calcite-type VBO3 (R-3c) by hybrid DFT (HSE06) => high-frequency dielectric constant 4.05, optical index n 2.01, optical anisotropy Δn 0.087, optical reflectivity at photon energies below Eg 0.113, electronic dipole polarizability 5.41 Å³ per formula unit
hexagonal BeNaSb (P63/mmc) by HSE06 + SOC => intrinsic carrier concentration at 900 K 4.4e+16 per cm³
MoB (I41/amd), B 1s core level, reference: ZrB2, in space group 191 by DFT (r2SCAN) => XPS binding energy referenced to EF 188.54 eV, chemical shift of the core level 0.64 eV, initial-state CLS 0.78 eV, final-state contribution to the CLS -0.14 eV
6H-F3NiTl by r2SCAN+U => mean Tl on-site force constant 39 N/m, mean Ni on-site force constant 212 N/m, mean F on-site force constant 87 N/m